DFT results

1. In4C2Ge (R3m): rev-vdW-DF2 (remark: doubtful: the k-mesh, or the interpolation on it, may be too coarse) average DOS within approximately ±0.2 eV of the Fermi level 0.307 states/eV per atom
2. Cs2Te (Fm-3m): HSE calculated minimum vertical band gap 3.360 eV [observed: Cs2Te (Pnma): band gap = 3.2 eV (p-type)]
3. rhombohedral GeTe, biaxially strained by +1.5% in the (0001) plane: HSE06@PBE calculated bandgap 0.69 eV [observed: unstrained GeTe (R3m): optical gap = 0.5 eV]
4. GaBNSb (Pmm2): GGA-PBE average volume per atom 17.9 Å^3/atom